Q: What does DFT (r2SCAN) give for orthorhombic aluminium nitride (AlN) (Pbam)?
A: The area-weighted mean surface energy from the Wulff construction is 2.37 J m⁻², the Wulff area ratio A_{hkl}/A_total for the dominant form is 19 %, the flatness of the Wulff polyhedron is 1.04, the elongation ratio of the Wulff shape is 1.17, the degree of sphericity of the equilibrium crystal habit is 0.93 and the energy of formation for a particle 5 nanometres in size is -1.401 eV per atom.

Q: What does DFT (r2SCAN) give for tetragonal CaYSc₂SiAs (P4/nmm)?
A: The bulk modulus K is 68 GPa.

Task: estimate the r2SCAN+rVV10 result for tetragonal Rb₄NaIn₂TaSe₈ (P4₂/nmc).
Answer: mean atomic volume 30.2 A^3/atom

Q: What does r2SCAN+rVV10 give for hexagonal lanthanum tribromide?
A: The ΔHf is -2.30 eV per atom.
In the lab, LaBr3 (P63/m) shows a formation enthalpy of -208 kcal/mol, or -2.25 eV/atom (298 K).

Q: What does DFT (r2SCAN) give for Rb2CaCdF6 (P4/mcc)?
A: The ΔHf is -3.22 eV per atom.

Q: What does DFT (r2SCAN) give for monoclinic CuSi₂P₃ (Cc)?
A: The ΔHf is -0.27 eV per atom.

Q: What does HSE06+D3 give for orthorhombic Cs₃KW₂S₈ (Pbcn)?
A: The total magnetic moment per atom is 0.00 μ_B/atom.

Task: estimate the DFT (r2SCAN) result for triclinic Ag₈Al₇TcF₃₂ (P1̄).
Answer: volumetric mass density 4.82 g/cm3 and cohesion energy 4.54 eV per atom

Task: estimate the DFT (r2SCAN) result for hexagonal FeBe₂ (P6₃/mmc).
Answer: total magnetic moment per atom 0.72 μ_B/atom

Q: What does r2SCAN+rVV10 give for tetragonal Rb₂HfSI₄ (P4/mmm)?
A: The volumetric mass density is 4.54 g/cm3, the energy relative to competing phases is 53 meV/atom and the cohesion energy is 3.65 eV per atom.

Q: What does DFT (r2SCAN) give for orthorhombic Mg₂AlO₂(BO₃) (Pbam)?
A: The shear modulus G is 102 GPa and the E is 259 GPa.

Task: estimate the hybrid DFT (HSE06) result for rhombohedral PbSnTe₂ (R3̄m).
Answer: theoretical band-gap energy 0.66 eV

Task: estimate the r2SCAN+rVV10 result for CsTi6InSnBi4 (R3m).
Answer: largest local moment 0.57 μ_B, magnetisation μ0M 0.01 T, absolute spin polarisation at the Fermi level 1 % and E(lowest non-FM order) − E(FM) -12 meV per magnetic atom

Q: What does DFT (r2SCAN) give for orthorhombic YMnFeO₄ (Pnma)?
A: The total magnetic moment per atom is 0.00 μ_B/atom.

Q: What does DFT (r2SCAN) give for rhombohedral HfZr₂WC₄ (R3̄m)?
A: The total magnetic moment per atom is 0.00 μ_B/atom.

Task: estimate the DFT (r2SCAN) result for the tetragonal NbNi₂Cu (100) surface (I4/mmm) (non-spin-polarized).
Answer: surface formation energy 2.30 J m⁻²

Task: estimate the r2SCAN+rVV10 result for the orthorhombic GeOF₂ (111) surface (Pnma).
Answer: surface formation energy 0.38 J m⁻²

Q: What does HSE06+D3 give for AgCuP2N4 (I-4)?
A: The ΔHf is -0.23 eV per atom.

Task: estimate the DFT (r2SCAN) result for orthorhombic Fe₄SnSb₃ (Amm2) (remark: with most of the surface rearranged).
Answer: area-weighted mean surface energy from the Wulff construction 0.19 J m⁻², Wulff area ratio A_{hkl}/A_total for the dominant form 56 %, flatness of the Wulff polyhedron 1.1 and energy of formation for a particle 5 nanometres in size 0.137 eV per atom

Task: estimate the HSEsol result for ZnAl2P4H4 (I-4).
Answer: theoretical direct band gap 3.42 eV, volumetric mass density 2.29 g/cm3 and energy relative to competing phases 34 meV/atom

Q: What does r2SCAN+rVV10 give for hexagonal ordered GaTe₀.₅Se₀.₅ (P6̄m2)?
A: The volumetric mass density is 5.23 g/cm3, the energy relative to competing phases is 32 meV/atom and the cohesion energy is 3.33 eV per atom.

Task: estimate the PET-MAD corrected by r2SCAN, by classical dynamics result for Ag3PO4 (P-43n) (element: Ag, temperature: 600, vacancies: 0).
Answer: activation energy of silver self-diffusion in the defect-free crystal from molecular dynamics with a DFT-corrected interatomic potential 1.71 eV

Task: estimate the DFT (r2SCAN) result for orthorhombic ordered Mg₀.₅Hg₀.₅As₂ (F222).
Answer: total magnetic moment per atom 0.00 μ_B/atom

Task: estimate the DFT (r2SCAN) result for orthorhombic Ba₄GeO (Cmcm).
Answer: mean atomic volume 41.6 A^3/atom

Q: What does r2SCAN+rVV10 give for rhombohedral ordered Ga₀.₅Al₀.₅Te (R3m)?
A: The volumetric mass density is 4.75 g/cm3, the energy relative to competing phases is 2 meV/atom and the cohesion energy is 3.38 eV per atom.

Task: estimate the DFT (r2SCAN) result for tetragonal Hf₂TlSi₂Sb₂ (I4/mmm).
Answer: volumetric mass density 8.81 g/cm3, energy relative to competing phases 113 meV/atom, cohesion energy 4.56 eV per atom and N(EF) 0.42 per eV per atom

Task: estimate the DFT (r2SCAN) result for ZnAl2As2Te (Cmc21).
Answer: largest principal effective mass of holes 1.17 m_e, splitting between the top two valence bands at the VBM 0.06 eV, minimum splitting between the top two valence bands near the VBM 0.01 eV and splitting between the spin-up and spin-down valence band maxima 0.00 eV

Task: estimate the r2SCAN+rVV10 result for orthorhombic Cs₅Th₁₀Ga₂₄ (Pmm2).
Answer: volumetric mass density 6.76 g/cm3, energy relative to competing phases 36 meV/atom, cohesion energy 4.18 eV per atom and N(EF) 0.27 per eV per atom

Q: What does DFT (r2SCAN) give for the (111) surface of Mn8CoNi3Al4 (P-43m)?
A: The surface formation energy is 2.01 J m⁻².

Q: What does hybrid DFT (HSE06) give for tetragonal Rb₄CrSe₄ (P4₂/nmc)?
A: The theoretical direct band gap is 1.99 eV and the theoretical band gap including spin-orbit coupling is 1.87 eV.

Q: What does HSE06 with spin-orbit coupling give for rhombohedral Th₃Sc₃Zr₄Pt₇Au₃Pb₇Sn₃ (R3m)?
A: The Eg,dir − Eg (HSE06+SOC) is 0.38 eV and the HSE06 energy gap without minus with spin-orbit interaction is 0.22 eV.

Task: estimate the r2SCAN, from the elastic constants result for monoclinic CsK₆Lu₇Hf₅O₂₄ (C2/m).
Answer: polycrystalline P-wave velocity VP 3.89 km/s, polycrystalline shear wave velocity vs 2.13 km/s and Debye temperature (TD) derived from the elastic tensor 202 K